Simulation summary

We ran HSE06 on the Pt_Ge defect in argutite (GeO2) (charge +1, spin 1/2, about D2h symmetry, nucleus: Pt with 6 O at 1.91 to 1.95 Å, part of the defect and with the most spin) (remark: transition-metal guests' couplings missed their lab check; much of the isotropic part may be the PAW potential's error; the orbital term is left out, and may be large) and found that its principal ¹⁹⁵Pt hyperfine value (smallest in size) is -363 MHz, its principal ¹⁹⁵Pt hyperfine value (middle in size) is -368 MHz, its principal ¹⁹⁵Pt hyperfine value (largest in size) is -974 MHz and its core-polarization part of the isotropic ¹⁹⁵Pt hyperfine coupling is -934 MHz.